First-principles data

low-density a-InGaZnO4 model with ρ = 5.24 g·cm⁻³, Zn atom (bonded to 4 O; to 5 O without the defect; 3.47 Å from the defect) at an O vacancy (charge +2; the missing O was bonded to 2 Ga and 2 Zn; nearest metals Zn at 1.8 Å, Zn at 2.5 Å, Ga at 2.5 Å, Ga at 2.6 Å and Zn at 3.5 Å) | DFT (r2SCAN) (remark: such values missed their lab check; a learned potential made the glass; includes a lasting rearrangement of the glass) | C_Q(⁶⁷Zn) 10.6 MHz | asymmetry η_Q of the quadrupole coupling tensor 0.16